Calculated properties

The reaction FC6H4NH2 → C6H5FN* + H* (by N-H scission, opening one of the surface's Si-O bonds) on amorphous SiO2 with 4.1×10¹⁴ OH/cm² (1.45 nm² cell, gas at 10 Pa) was studied in transition-state theory on ωB97M-V//r²SCAN+rVV10 (remark: r2SCAN+rVV10 missed its lab check on sticking probabilities; one patch of a glass that a learned potential made; the slab has a lower form; with estimated vibrations), where its log10 of the rate constant from the adsorbed state in s⁻¹ at 250 °C equals -4.0.